At the DFT (r2SCAN) level, Zn₃TiZr₅ (P6₃/mcm) shows a n(Zr 4d) per atom summed over filled states of 3.4, an occupied Zr 4d band centre relative to EF of -1.37 eV, a n(Ti 3d) per atom summed over filled states of 2.9, an occupied Ti 3d band centre relative to EF of -1.12 eV, a n(Zn 3d) per atom summed over filled states of 9.9 and an occupied Zn 3d band centre relative to EF of -6.98 eV. According to DFT (r2SCAN), IrNi₄Ca₂Sb₃ (P4̄m2) has a n(Sb 5p) per atom summed over filled states of 4.0 and an occupied Sb 5p band centre relative to EF of -3.87 eV. At the DFT (r2SCAN) level, InZn₂Pd₄Ti (P4/mmm) shows an intensity reflection coefficient at 450 nm of 50 %, an intensity reflection coefficient at 550 nm of 56 %, an intensity reflection coefficient at 633 nm of 54 % and an intensity reflection coefficient at 650 nm of 53 %. According to DFT (r2SCAN), MnMoWNb (F4̄3m) has a V/N of 15 A^3/atom. At the DFT (r2SCAN) level, Zn₂Pt₃Y (P6₃/mmc) shows a hyperbolic window width of 0.00 eV and an average interband contribution to Im(ε) in the 800–2500 nm range of 43. At the DFT (r2SCAN) level, Al₂Ga₂Zn₃ (P1̄) shows an elastic stiffness constant C11 of 142 GPa, an elastic stiffness constant C12 of 51.5 GPa, an elastic stiffness constant C13 of 53.7 GPa, an elastic stiffness constant C22 of 88.9 GPa, an elastic stiffness constant C23 of 60.3 GPa and an elastic stiffness constant C33 of 107 GPa. At the r²SCAN+rVV10 shifted to the HSE06 gap level, LiAgGa2Te4 (I-4) shows a refractive index n (λ → ∞) of 2.80, a high-frequency dielectric constant ε∞ of 7.82, a real refractive index (589 nm) of 3.33, a long-wavelength Δn of 0.002, a Δn at 589 nm of 0.018 and a direct absorption edge (α = 1 μm⁻¹) of 2.10 eV. At the DFT (r2SCAN) level, PaScSr₂O₆ (P2₁/c) shows a n(Sc 3d) per atom summed over filled states of 1.2, a VBM-referenced center of mass of the occupied Sc 3d partial DOS of -2.18 eV, a n(Pa 6d) per atom summed over filled states of 1.7, a VBM-referenced center of mass of the occupied Pa 6d partial DOS of -2.68 eV, a n(Pa 5f) per atom summed over filled states of 1.5 and a VBM-referenced center of mass of the occupied Pa 5f partial DOS of -1.44 eV.